The reaction O-Zr(C5H5)(NMe2)2* + H2O + H2O → O-Zr(C5H5)(NMe2)(OH)* + HNMe2 + H2O (co-reactant's ligand exchange; following O-H* + ZrCp(NMe2)3 → O-Zr(C5H5)(NMe2)2* + HNMe2; the grafted Zr is bonded to one O of the surface) on hydroxylated α-cristobalite SiO2(101) with 4.9 single silanols per nm² (1.63 nm² cell) was studied in RPBE//r²SCAN+rVV10 (remark: not checked against measurements), where its co-adsorption energy of both molecules before reaction, negative if bound equals -0.48 eV, its ΔE_rxn from the separated reactants to the separated products equals -0.95 eV, its reaction energy from separated reactants to separated products, best site found equals -0.90 eV, its E_rxn with the gaseous product still adsorbed, relative to the separated reactants equals -0.34 eV and its energy change on desorption of both gaseous reaction products equals -0.61 eV.
Pt on C's site in 4H-SiC (space group P63mc) (4H polytype, quasi-cubic (k) C site, charge +2, no free-carrier scattering, 1e20 defects/cm³, averaged over directions) was studied in r²SCAN + T-matrix and Boltzmann transport (remark: this method missed its lab check on dopants that give free carriers; the defect's scattering is probably a little low), where its lattice thermal conductivity at 300 K with defect scattering from force-constant changes only equals 222 W/m·K.
gaseous ZnH(tBu) (name: (tert-butyl)hydridozinc) was studied in r²SCAN-D4//ωB97X-D3(BJ) (remark: not checked against measurements), where its ionisation energy (vertical) equals 8.40 eV and its IP_ad equals 7.76 eV.
Mg substituting for Hf at the 180° domain wall on (010) in ferroelectric orthorhombic (Pca2_1) HfO2 (with the tetragonal pattern reversed and the polar layers in register, which is locally Pbca, charge -2, defect at (0, 0, 0) of the non-polar parent's cell, one defect per 53 Å² of wall, wall moving with oxygen crossing the cation plane) was studied in LDA on r²SCAN+rVV10 geometries (remark: not checked against measurements), where its barrier to domain-wall motion in the defect-free reference, same wall area equals 0.840 eV.